formula & space group & theory & formation energy per atom [eV/atom] \\
\hline
Bi2AlRhO6 & R3 & HSE06 hybrid DFT & -1.5 \\
Ti3O & Pmma & r2SCAN meta-GGA & -1.5 \\
alpha-hafnium nitride bromide & - & rev-vdW-DF2 & -1.7 \\
monoclinic ScTe$_2$ & C2/m & rev-vdW-DF2 & -0.9 \\